Computed values

With r2SCAN meta-GGA, we obtain for Al diffusion along the coincidence-site-lattice interface between Cu(111) and W(110) (domain matching at 10:8 surface unit cells, 5.3° twist, W carrying strains of -0.3% and -2.3%) (remark: this method missed its lab check; an idealized interface) a migration barrier of the pair of substitutional Al and a vacancy on Cu sites (along [-101]) of 1.02 eV and a migration barrier of the pair of substitutional Al and a vacancy on Cu sites (along [1-21]) of 0.92 eV.